DFT results

We ran PBE on rhombohedral Tl2Li5 (R-3m) and found that its density ρ is 5.56 g/cm^3, its energy relative to competing phases is -2 meV per atom, its E_coh is 1.96 eV atom⁻¹ and its total DOS at the Fermi energy is 0.35 per eV per atom. We ran r2SCAN on ScMnH8 (P-4) (no spin) and found that its density ρ is 2.84 g/cm^3, its E_coh is 2.51 eV atom⁻¹ and its total DOS at the Fermi energy is 0.085 per eV per atom. When cubic Cs2SCl6 (Fm-3m) (spin-paired calculation) is calculated with r2SCAN, the density ρ is 3.09 g/cm^3 and the E_coh is 2.57 eV atom⁻¹. When monoclinic ZnCu2SiTe4 (Pc) is calculated with r2SCAN, the density ρ is 5.71 g/cm^3, the energy relative to competing phases is 10 meV per atom and the E_coh is 3.10 eV atom⁻¹. Measurements on ZnCu2SiTe4 (stannite, I-42m) find a density of 5.77 g/cm³ (300 K, X-ray). We ran vdW-DF3-opt2 on orthorhombic WOSCl2 (Imm2) and found that its density ρ is 4.28 g/cm^3 and its energy relative to competing phases is 85 meV per atom. When Rb5I4Br (Amm2) is calculated with r2SCAN+rVV10, the density ρ is 3.33 g/cm^3, the energy relative to competing phases is 47 meV per atom and the E_coh is 2.86 eV atom⁻¹. We ran r2SCAN+rVV10 on trigonal V2Be2TlCsO8 (P-3m1) and found that its density ρ is 4.90 g/cm^3, its energy relative to competing phases is 30 meV per atom and its E_coh is 5.63 eV atom⁻¹. We ran r2SCAN on hexagonal Au2Nb (P6/mmm) and found that its density ρ is 15.66 g/cm^3, its energy relative to competing phases is -29 meV per atom, its E_coh is 4.59 eV atom⁻¹ and its total DOS at the Fermi energy is 0.27 per eV per atom.